First-principles data

Within HSE06, the (100) facet of Sc<sub>2</sub>AgGa<sub>2</sub> (P4/mbm) (6.7 Å slab) (remark: doubtful: it includes the strain energy of another functional's geometry) is found to have an E<sub>surf</sub> of 1.58 J m-2.
Within r2SCAN+rVV10, the (100) facet of Nb<sub>2</sub>Co<sub>2</sub>In (P4/mbm) (10.5 Å slab) is found to have an E<sub>surf</sub> of 2.58 J m-2.
Within r²SCAN, the (100) facet of LaNiGeN (P4/nmm) (7.6 Å slab) is found to have an E<sub>surf</sub> of 1.36 J m-2.
Within PBEsol, the (11-20) facet of PbSn<sub>2</sub>S<sub>3</sub> (P-3m1) (8.2 Å slab) is found to have an E<sub>surf</sub> of 0.27 J m-2.
Within SevenNet-0 (machine-learned potential), the (100) facet of Sr<sub>2</sub>In<sub>2</sub>O<sub>5</sub> (C2/m) (4.8 Å slab) is found to have an E<sub>surf</sub> of 0.47 J m-2.
The (101) facet of YB<sub>4</sub> (P4/mbm) (5.2 Å slab) was studied in PBEsol, where its E<sub>surf</sub> equals 2.51 J m-2.
Within LDA, the (001) facet of CaMg<sub>4</sub>Ag<sub>2</sub> (P4<sub>2</sub>/mnm) (6.8 Å slab) (remark: doubtful: it includes the strain energy of another functional's geometry) is found to have an E<sub>surf</sub> of 1.05 J m-2.
Within r²SCAN, the (100) facet of Ag<sub>2</sub>In<sub>2</sub>Sn (P4/mbm) (8.2 Å slab) (remark: doubtful: it includes the strain energy of another functional's geometry) is found to have an E<sub>surf</sub> of 0.54 J m-2.
The (110) facet of W<sub>3</sub>GeSi<sub>5</sub> (I4mm) (4.6 Å slab) was studied in r2SCAN+SOC (remark: doubtful: it includes the strain energy of another functional's geometry), where its E<sub>surf</sub> equals 2.20 J m-2.
Within PBEsol, the (001) facet of Ti<sub>2</sub>Nb<sub>3</sub>N<sub>5</sub> (C2/m) (19.4 Å slab) is found to have an E<sub>surf</sub> of 2.01 J m-2.
The (0001) facet of hexagonal Gd<sub>2</sub>O<sub>3</sub> (17.5 Å slab) was studied in LDA (remark: doubtful: it includes the strain energy of another functional's geometry), where its E<sub>surf</sub> equals 1.10 J m-2.
Within MS-B86bl, the (110) facet of In<sub>2</sub>Sn (C2/m) (8.4 Å slab) (remark: doubtful: it includes the strain energy of another functional's geometry) is found to have an E<sub>surf</sub> of 0.31 J m-2.
The (11-20) facet of Ca<sub>2</sub>LuSbO<sub>6</sub> (R-3) (11.4 Å slab) was studied in PBEsol, where its E<sub>surf</sub> equals 1.24 J m-2.
The (10-10) facet of YAlSi (P-62m) (6.0 Å slab) was studied in rMS-RPBEl (remark: doubtful: it includes the strain energy of another functional's geometry), where its E<sub>surf</sub> equals 1.07 J m-2.
The (110) facet of LaYAgAl (F-43m) (5.2 Å slab) was studied in HSE06 (remark: doubtful: it includes the strain energy of another functional's geometry), where its E<sub>surf</sub> equals 0.95 J m-2.
The (100) facet of Ir<sub>3</sub>Zn (I4/mmm) (9.6 Å slab) was studied in r2SCAN+D3(BJ), where its E<sub>surf</sub> equals 3.22 J m-2.
Within SG4, the (001) surface of BaHfS3 (Pnma) (10.4 Å film) (remark: doubtful: it includes the strain energy of another functional's geometry) is found to have an E<sub>surf</sub> of 0.64 J m-2.
Within r2SCAN+rVV10, the (110) facet of TiNi<sub>4</sub> (I4/m) (4.0 Å slab) is found to have an E<sub>surf</sub> of 3.07 J m-2.
Within mBEEF, the (010) facet of MgCdSSe (Pm) (10.4 Å slab) (remark: doubtful: it includes the strain energy of another functional's geometry) is found to have an E<sub>surf</sub> of 0.45 J m-2.
The (110) facet of MnNiN<sub>2</sub> (I-42d) (6.0 Å slab) was studied in HSE06 (remark: doubtful: it includes the strain energy of another functional's geometry), where its E<sub>surf</sub> equals 1.16 J m-2.
Within PBEsol, the (010) facet of MoCr (Cmmm) (10.7 Å slab) is found to have an E<sub>surf</sub> of 3.06 J m-2.
Within PBEsol, the (10-10) facet of LaCuGa (P-62m) (12.2 Å slab) is found to have an E<sub>surf</sub> of 1.19 J m-2.
The (100) surface of AuAg2 (Immm) (8.5 Å film) was studied in r²SCAN, where its E<sub>surf</sub> equals 1.10 J m-2.
The (11-20) facet of CsScS<sub>2</sub> (P6<sub>3</sub>/mmc) (3.8 Å slab) was studied in PET-OMAD-S (machine-learned potential), where its E<sub>surf</sub> equals 0.27 J m-2.
The (010) facet of Cs<sub>2</sub>PdS<sub>2</sub> (Immm) (7.4 Å slab) was studied in PBEsol, where its E<sub>surf</sub> equals 0.41 J m-2.
Within r2SCAN+SOC, the (110) facet of Ta<sub>2</sub>NbRu<sub>2</sub>Cu (P4mm) (6.4 Å slab) (remark: doubtful: it includes the strain energy of another functional's geometry) is found to have an E<sub>surf</sub> of 2.28 J m-2.
Within HISS+SOC, the (110) facet of SrLaAuGe (F-43m) (5.3 Å slab) (remark: doubtful: it includes the strain energy of another functional's geometry) is found to have an E<sub>surf</sub> of 0.59 J m-2.
The (110) facet of MgRhNiIn (F-43m) (8.8 Å slab) was studied in HSE06 (remark: doubtful: it includes the strain energy of another functional's geometry), where its E<sub>surf</sub> equals 1.35 J m-2.
Within PBEsol, the (101) facet of Ca<sub>4</sub>InSb (P4/mmm) (4.3 Å slab) is found to have an E<sub>surf</sub> of 0.48 J m-2.
Within MACE-MPA-0 (machine-learned potential), the (100) facet of SrIr<sub>2</sub>Si<sub>2</sub> (P4/nmm) (8.3 Å slab) is found to have an E<sub>surf</sub> of 1.29 J m-2.
Within r²SCAN, the (11-20) surface of Ir2RhCo3 (P3m1) (6.6 Å film) is found to have an E<sub>surf</sub> of 2.54 J m-2.
The (010) facet of W<sub>4</sub>B<sub>3</sub> (C2/m) (7.7 Å slab) was studied in MS0 (remark: doubtful: it includes the strain energy of another functional's geometry), where its E<sub>surf</sub> equals 3.67 J m-2.